DFT results

We ran PBEsol on Mo2RuNi (Cmmm) and found that its minimum optical phonon frequency ω_min at the Γ point (imaginary modes negative) is 82.02 cm-1, its electron-phonon coupling constant λ is 0.440 and its electronic MFP λ_e (T = 300 K) is 6.826 nm.
When Mn4Ce4SiGe3 (I4mm, #107) (at 10 GPa) is calculated with MACE-MPA-0 (machine-learned potential) (remark: without LO-TO splitting), the top zone-centre optical mode is 363 cm-1.
We ran r2SCAN on AlRuY2 (P4/mmm, #123) and found that its DOS near E_F (about ±0.2 eV) is 0.485 states/eV per atom, its average Fermi velocity is 5.227 10⁵ m/s, its Drude plasma energy ħω_p averaged over directions is 4.606 eV, its bare in-plane plasma frequency ω_p,ab is 4.441 eV, its ħω_p,c is 4.917 eV and its ρ × λ (directional average) is 15.15 10⁻¹⁶ Ω m².
We ran PBEsol on SnHgCuAgTe4 (I-4, #82) (at 2 GPa) and found that its minimum optical phonon frequency ω_min at the Γ point (imaginary modes negative) is 22.99 cm-1.
When SrCuO6I (P312) (+0.75% uniaxial strain along [1-100]) is calculated with HSE06, the maximum local spin moment is 1.094 μ_B, the ΔE vs. the undeformed cell is 0.363 meV/atom and the applied uniaxial stress (σ > 0 for tension) is 1.164 GPa.
When Pt3Nb (I4/mmm, #139) is calculated with HSE06 (remark: doubtful: it includes the strain energy of another functional's geometry), the formation energy is -0.81 eV/atom.
We ran r2SCAN on RhLaCa2Sr (P4/mmm, #123) and found that its formation energy is -0.30 eV/atom.
We ran PET-OMat-S (machine-learned potential) on InTiAl2Sb4 (I-4) and found that its bulk elastic modulus is 46 GPa.
When RbNaZnS2 (C2/c) is calculated with HSE06, the computed smallest direct gap is 3.445 eV.
We ran LDA on CsFrAt2 (P4/mmm, #123) (-0.8% biaxial strain in the (001) plane) and found that its computed energy gap is 2.40 eV.
When Mo3TaNb2 (Cmm2, #35) is calculated with optB88-vdW, the DOS near E_F (about ±0.2 eV) is 0.718 states/eV per atom.
When Co2Al2PbSi (Imma) is calculated with LDA, the magnetic moment per atom is 0.11 μ_B/atom.
We ran r2SCAN on GaScZnS3Te (P1, #1) and found that its volume per atom is 25.5 Å³/atom.
We ran PBEsol+D3(BJ) on BeNaAs (P6_3/mmc, #194) and found that its formation energy is -0.37 eV/atom.
When Al3Co2 (P-3m1, #164) is calculated with HSE06, the minimum optical phonon frequency ω_min at the Γ point (imaginary modes negative) is 211.8 cm-1.
When InSb (P4_2/mnm, #136) is calculated with PBEsol, the Voigt–Reuss–Hill shear modulus is 13.59 GPa, the aggregate Young's modulus Y (VRH) is 36.54 GPa, the stiffness matrix element C11 is 49.59 GPa, the stiffness matrix element C12 is 35.08 GPa, the stiffness matrix element C13 is 27.63 GPa and the stiffness matrix element C33 is 74.73 GPa. Experiment gives InSb (zincblende, F-43m) a shear modulus of 24.2 GPa (isotropic polycrystal average) and a Young's modulus of 61.9 GPa (isotropic polycrystal average).
We ran r2SCAN on Zn3Sc (P6_3/mmc, #194) (on the lattice of TiZn3) and found that its e-ph resistivity at room temperature (I ∥ ab) is 16.99 μΩ·cm, its c-axis resistivity due to electron-phonon scattering at room temperature is 16.19 μΩ·cm, its electron-phonon coupling constant λ is 0.328 and its electronic MFP λ_e (T = 300 K) is 7.975 nm.
We ran r2SCAN on PdRbO6Br (P312, #149) and found that its ε_s is 8.2.
We ran optB88-vdW on In3AlAg4Sc4 (Imm2, #44) (remark: doubtful: it includes the strain energy of another functional's geometry) and found that its formation energy is -0.35 eV/atom.
We ran LDA on GeCl4 (I-42m, #121) and found that its minimum optical phonon frequency ω_min at the Γ point (imaginary modes negative) is 65.32 cm-1.
When Sc2TiO (Cmmm) is calculated with BEEF-vdW, the DOS near E_F (about ±0.2 eV) is 0.820 states/eV per atom and the average Fermi velocity is 2.595 10⁵ m/s.
When La4In2O (I4/mmm) is calculated with r2SCAN, the volume per atom is 30.3 Å³/atom.
We ran SevenNet-l3i5 (machine-learned potential) on TaScB2 (Amm2, #38) and found that its bulk elastic modulus is 175 GPa.
We ran r2SCAN on InZr2C (R-3m, #166) and found that its electrical resistivity at 300 K is 15.7 μΩ·cm.